Calculated properties

| crystal | symmetry | case | method | calculated direct band gap [eV] |
|---|---|---|---|---|
| Cu2HgSnTe4 | I-42m | +1.2% uniaxial strain along [001] | HSE06 | 0.345 |
| As2F2O6Zr | P-3m1 | at the lattice parameters of ZrP2O6F2 | vdW-DF3-opt2 | 3.630 |
| CdHg2S5Zn2 | R3m | - | LAK | 0.963 |
| C8H4Cl2N2 | C2/c | at 1 GPa | PBEsol0 | 4.178 |